Simulation summary

r²SCAN+rVV10 predicts that As substituting for N in δ-WN [P-6m2] (1 in 18) has a density of states within about 0.4 eV of the Fermi energy of 0.465 states/eV per atom.
r²SCAN gives a neutral Co interstitial in NbCo2Te3 [P21/m] (24-atom cell) a density of states within about 0.4 eV of the Fermi energy of 0.410 states/eV per atom, a spin polarisation near the Fermi level of -46.82 %, a net spin magnetic moment per cell of 11.72 μB and a max. atomic spin moment ms of 1.924 μB.
r²SCAN predicts that As substituting for Te (site 2 of 2) in ZrTe2 [P63mc] (1 in 16) (remark: doubtful: the average over energy may be far from the value at the Fermi level itself, and can even change the other way) has a density of states within about 0.4 eV of the Fermi energy of 0.237 states/eV per atom.
HSE06 predicts that a Sn_Ir^{×} center (site 2 of 3) in Ca2Ga3Ir4Sn [P-4m2] (30-atom cell) has a density of states within about 0.4 eV of the Fermi energy of 0.335 states/eV per atom.
HISS predicts that a neutral La vacancy (17-fold site) in La5Si3O [Fmmm] (36-atom cell) has a density of states within about 0.4 eV of the Fermi energy of 0.473 states/eV per atom.
HSE06 predicts that a Vac_O^{×} center (site 2 of 2) in LiO3Ru [C2/m] (30-atom cell) has a density of states within about 0.4 eV of the Fermi energy of 0.266 states/eV per atom.
PBEsol gives a Vac_O^{×} center (site 4 of 4) in Ba3O9Sn2Ta [P2/m] (30-atom cell) a density of states within about 0.4 eV of the Fermi energy of 0.009 states/eV per atom.
HSEsol predicts that a Vac_Ir^{×} center (next to 12 Ir) in Ir7Rh [Fm-3m] (32-atom cell) has a density of states within about 0.4 eV of the Fermi energy of 0.734 states/eV per atom.